DFT results

We ran r²SCAN on LiRu2Ga3 (space group Cmmm) and found that its Ru NQCC (absolute value) is 19.1 MHz and its highest zero-field quadrupole resonance frequency of the Ru nuclei is 5.71 MHz. We ran r²SCAN on PtAl₄Ge (space group P4/mmm, No. 123) and found that its Ge NQCC (absolute value) is 21.0 MHz and its highest zero-field quadrupole resonance frequency of the Ge nuclei is 3.50 MHz. We ran r²SCAN on Hf₂ZrCu₄Ge₄ (space group Immm, No. 71) and found that its Zr NQCC (absolute value) is 8.49 MHz, its highest zero-field quadrupole resonance frequency of the Zr nuclei is 2.47 MHz, its Vzz at the Cu nucleus is -1.36 ×10²¹ V/m², its quadrupole asymmetry parameter for copper is 0.53, its Cu NQCC (absolute value) is 7.24 MHz and its highest zero-field quadrupole resonance frequency of the Cu nuclei is 3.79 MHz. We ran r²SCAN on L12 Mn₃Ge (space group Pm3̄m, No. 221) and found that its Ge NQCC (absolute value) is 3.13 MHz and its highest zero-field quadrupole resonance frequency of the Ge nuclei is 0.522 MHz. We ran r²SCAN+rVV10 on C17H13ClCuN2O6 (space group P-1) and found that its Cl NQCC (absolute value) is 1.21 MHz and its highest zero-field quadrupole resonance frequency of the Cl nuclei is 0.682 MHz. We ran r²SCAN on CoNi (space group R-3m) and found that its Ni NQCC (absolute value) is 2.62 MHz and its highest zero-field quadrupole resonance frequency of the Ni nuclei is 1.31 MHz. We ran r²SCAN+rVV10 on C₆H₄ClNO₃ (space group P2₁/c, No. 14) and found that its Cl NQCC (absolute value) is 71.8 MHz and its highest zero-field quadrupole resonance frequency of the Cl nuclei is 36.0 MHz. When SbOF (antimony(III) oxyfluoride) (space group P2₁/c, No. 14) is calculated with r²SCAN+rVV10, the O NQCC (absolute value) is 5.98 MHz, the highest zero-field quadrupole resonance frequency of the O nuclei is 1.68 MHz, the Vzz at the F nucleus is 10.2 ×10²¹ V/m² and the quadrupole asymmetry parameter for fluorine is 0.07. We ran r²SCAN on ZrCoRu2B (space group P4/mmm) and found that its Co NQCC (absolute value) is 45.3 MHz, its highest zero-field quadrupole resonance frequency of the Co nuclei is 9.71 MHz, its Vzz at the Ru nucleus is -8.79 ×10²¹ V/m², its quadrupole asymmetry parameter for ruthenium is 0.84, its Ru NQCC (absolute value) is 97.8 MHz and its highest zero-field quadrupole resonance frequency of the Ru nuclei is 26.5 MHz. We ran r²SCAN on double perovskite NaLa₂OsO₆ and found that its La NQCC (absolute value) is 58.2 MHz and its highest zero-field quadrupole resonance frequency of the La nuclei is 12.4 MHz. We ran r²SCAN+U on Sr₂NpTiO₆ (space group C2/m, No. 12) and found that its Ti NQCC (absolute value) is 3.77 MHz and its highest zero-field quadrupole resonance frequency of the Ti nuclei is 0.807 MHz. We ran r²SCAN on La2Pd4GaSi3 (space group P-4m2) and found that its Ga NQCC (absolute value) is 21.7 MHz and its highest zero-field quadrupole resonance frequency of the Ga nuclei is 10.9 MHz. We ran r²SCAN on Rb₂Mg(H₂P₂O₇)₂·2H₂O (space group P1̄, No. 2) and found that its Mg NQCC (absolute value) is 1.48 MHz and its highest zero-field quadrupole resonance frequency of the Mg nuclei is 0.401 MHz. When SrInIrO6 (space group P-31c) is calculated with r²SCAN, the In NQCC (absolute value) is 111 MHz, the highest zero-field quadrupole resonance frequency of the In nuclei is 18.4 MHz, the Vzz at the O nucleus is 5.83 ×10²¹ V/m², the quadrupole asymmetry parameter for oxygen is 0.37, the O NQCC (absolute value) is 3.61 MHz and the highest zero-field quadrupole resonance frequency of the O nuclei is 1.06 MHz. When CsRb₂YBr₆ (space group P2₁/c, No. 14) is calculated with r²SCAN+rVV10, the Rb NQCC (absolute value) is 8.77 MHz, the highest zero-field quadrupole resonance frequency of the Rb nuclei is 4.58 MHz, the Vzz at the Y nucleus is 1.34 ×10²¹ V/m² and the quadrupole asymmetry parameter for yttrium is 0.73. We ran r²SCAN on KZnP3O9 (space group R3) and found that its Zn NQCC (absolute value) is 1.20 MHz, its highest zero-field quadrupole resonance frequency of the Zn nuclei is 0.359 MHz, its Vzz at the P nucleus is -8.12 ×10²¹ V/m² and its quadrupole asymmetry parameter for phosphorus is 0.46. When LaTiNbO₆ (space group P3̄1c, No. 163) is calculated with r²SCAN, the Ti NQCC (absolute value) is 0.992 MHz, the highest zero-field quadrupole resonance frequency of the Ti nuclei is 0.213 MHz, the Vzz at the Nb nucleus is 1.88 ×10²¹ V/m², the quadrupole asymmetry parameter for niobium is 0.00, the Nb NQCC (absolute value) is 14.6 MHz and the highest zero-field quadrupole resonance frequency of the Nb nuclei is 2.43 MHz. We ran r²SCAN on Ag₉Ge₂O₈I (space group C2/m, No. 12) and found that its I NQCC (absolute value) is 117 MHz and its highest zero-field quadrupole resonance frequency of the I nuclei is 31.7 MHz. We ran r²SCAN on Mg₂GaCrN₄ (space group Pmn2₁, No. 31) and found that its Ga NQCC (absolute value) is 7.87 MHz, its highest zero-field quadrupole resonance frequency of the Ga nuclei is 3.94 MHz, its Vzz at the Cr nucleus is -5.70 ×10²¹ V/m², its quadrupole asymmetry parameter for chromium is 0.05, its Cr NQCC (absolute value) is 20.7 MHz and its highest zero-field quadrupole resonance frequency of the Cr nuclei is 10.3 MHz. We ran r²SCAN+U+rVV10 on RbK₂MnBr₆ (space group P2₁/c, No. 14) and found that its K NQCC (absolute value) is 1.46 MHz, its highest zero-field quadrupole resonance frequency of the K nuclei is 0.819 MHz, its Vzz at the Mn nucleus is -2.89 ×10²¹ V/m², its quadrupole asymmetry parameter for manganese is 0.38, its Mn NQCC (absolute value) is 23.0 MHz and its highest zero-field quadrupole resonance frequency of the Mn nuclei is 6.73 MHz. We ran r²SCAN on Ce(BH₄)₃ (space group Fm3̄c, No. 226) and found that its H NQCC (absolute value) is 0.120 MHz and its highest zero-field quadrupole resonance frequency of the H nuclei is 0.095 MHz. We ran r²SCAN on TaCuSn2 (space group P4/nmm) and found that its Cu NQCC (absolute value) is 2.97 MHz and its highest zero-field quadrupole resonance frequency of the Cu nuclei is 1.49 MHz. We ran r²SCAN on GdAlO₃ (gadolinium aluminate) (space group R3̄c, No. 167) and found that its Al NQCC (absolute value) is 0.996 MHz, its highest zero-field quadrupole resonance frequency of the Al nuclei is 0.299 MHz, its Vzz at the O nucleus is 2.11 ×10²¹ V/m², its quadrupole asymmetry parameter for oxygen is 0.76, its O NQCC (absolute value) is 1.31 MHz and its highest zero-field quadrupole resonance frequency of the O nuclei is 0.360 MHz. When SrAu6Ge2 (space group P4/mmm) is calculated with r²SCAN, the Ge NQCC (absolute value) is 26.4 MHz and the highest zero-field quadrupole resonance frequency of the Ge nuclei is 4.40 MHz.